DFT results

Calculations on TaAl2C2 [Immm, no. 71] (P = 4.5 GPa) with r2SCAN yield a volume per atom of 11.6 Å³/atom.

With PBEsol, we obtain for RuFeCa3Se8 [R3m, no. 160] a heat of formation of -0.68 eV per atom.

With PBEsol, we obtain for HgZnSe2 [Pm] a volume per atom of 25.5 Å³/atom.

Calculations on CsAuF6 [R-3] with r2SCAN+rVV10+SOC yield a heat of formation of -1.77 eV per atom.

With r2SCAN+rVV10, we obtain for MoPtS4 [C2/m, no. 12] a calculated band gap E_g of 0.00 eV.

With PBEsol, we obtain for MoPd3Si5 [P3m1] a density of states N(E) averaged over approximately E_F ± 0.2 eV of 0.465 states/eV per atom.

Calculations on C8H6N2O2Te4 [P-1, no. 2] with PBEsol+D3(BJ) yield a density of states N(E) averaged over approximately E_F ± 0.4 eV of 0.097 states/eV per atom.

Calculations on PdRh4La2As3 [P-4m2, no. 115] with MACE-MPA-0 (machine-learned potential) (remark: without LO-TO splitting) yield a highest-frequency Γ mode without LO–TO splitting of 258 cm-1.

With PBEsol, we obtain for AgAuPd6 [P4/mmm, no. 123] a bulk modulus B of 189 GPa.

With r2SCAN+SOC, we obtain for Al8IrCu3 [Pm-3m, no. 221] a heat of formation of -0.34 eV per atom.

Calculations on In6AuNiCoPd [Pm, no. 6] ((001) in-plane biaxial strain of +1.5%) with LDA yield a density of states N(E) averaged over approximately E_F ± 0.2 eV of 0.367 states/eV per atom.

Calculations on ZrVF6 [I4/mmm] with r2SCANh yield a largest local magnetic moment (spin contribution) of 2.686 Bohr magnetons.

With r2SCAN, we obtain for AlV2B2 [Cmmm, no. 65] (remark: doubtful: it includes the strain energy of another functional's geometry) a heat of formation of -0.64 eV per atom.

Calculations on Ga3Ni4In [R-3m, no. 166] with WC yield a density of states N(E) averaged over approximately E_F ± 0.2 eV of 0.449 states/eV per atom.

Calculations on SnCd2Sr3Ge [Imm2, no. 44] with GAM yield a density of states N(E) averaged over approximately E_F ± 0.4 eV of 0.632 states/eV per atom.

Calculations on ZnCd3S2Te2 [R3m, no. 160] with PBEsol yield a bulk modulus B of 52 GPa.

Calculations on NiPdSi [P4/nmm, no. 129] with AM05+SOC yield a density of states N(E) averaged over approximately E_F ± 0.2 eV of 0.139 states/eV per atom.

Calculations on Li2CdSiTe4 [I-42m] (-1.5% uniaxial strain along [001]) with PBEsol yield a strain energy E_s of 0.434 meV per atom and a stress along the uniaxial loading direction (positive for tension) of -0.307 GPa.

Calculations on Ca2ScBa3O9 [P-3m1, no. 164] with r2SCAN yield a volume per atom of 16.3 Å³/atom.

With SevenNet-0 (machine-learned potential), we obtain for Ti4S5Te3 [P3m1] (remark: doubtful: it includes the strain energy of another functional's geometry) a heat of formation of -1.08 eV per atom.

Calculations on TeS2 (tellurium disulfide) [P63/mmc, no. 194] with r2SCAN (remark: doubtful: it includes the strain energy of another functional's geometry) yield a heat of formation of 0.33 eV per atom.

With vdW-DF-cx, we obtain for LaFI2 [R3m] a volume per atom of 30.9 Å³/atom.

With OFR2, we obtain for Cu3AsS4 [Amm2] (remark: doubtful: it includes the strain energy of another functional's geometry) a relative energy E_rel (reference: I-42m ordering) of 70.58 meV per atom.

With PBEsol, we obtain for SnAuZr [P63/mmc, no. 194] a heat of formation of -0.51 eV per atom.

With r2SCAN, we obtain for ZrBi2Ag2O4Se2 [I4/mmm, no. 139] ((001) in-plane biaxial strain of +1.5%) an onset of the high-absorption region (α ≥ 10/μm) of 1.903 eV, a R at 589 nm of 34.81 %, a 589 nm refractive index of 3.624, a 193 nm refractive index of 1.876 and an absorption index k at 193 nm of 1.867.

Calculations on Ga4PAsSb2 [Amm2, no. 38] with r2SCAN yield a volume per atom of 25.0 Å³/atom.

Calculations on Sn2IrCa [Cmcm, no. 63] with PBEsol yield a volume per atom of 21.8 Å³/atom.

With PBEsol, we obtain for AuRh7 [Fm-3m] a lowest optical phonon frequency at Γ (imaginary shown as negative) of 108.3 cm-1.

With SevenNet-l3i5 (machine-learned potential), we obtain for In7P4As3 [R3m, no. 160] (R3m-ordered, unlike-pair fraction 29%) a volume per atom of 27.8 Å³/atom.

With PBEsol, we obtain for Ag3Co5 [P3m1, no. 156] (ferromagnetic configuration) a net magnetization of 1.05 μB per atom.

With PET-OMAD-S (machine-learned potential), we obtain for Al2CuTi2 [R3m, no. 160] (uniaxial strain ∥ [0001]: +1%) a strain energy E_s of 0.842 meV per atom and a stress along the uniaxial loading direction (positive for tension) of 1.595 GPa.

Calculations on VTiO4 [Pmn21, no. 31] (constrained to the VWO4 lattice) with HSE06 (remark: doubtful) yield a calculated band gap E_g of 1.71 eV.